Q: What does r²SCAN + T-matrix and Boltzmann transport give for Ga on Si's site in beta-Si3N4 [P63/m] (charge -1, no free-carrier scattering, 1e20 defects/cm³, averaged over directions) (remark: this method missed its lab check on dopants that give free carriers; the defect's scattering is probably a little low; this method makes the pure crystal's conductivity far too high)?
A: The 300 K thermal resistivity rise due to defects is 5.8 m K/kW.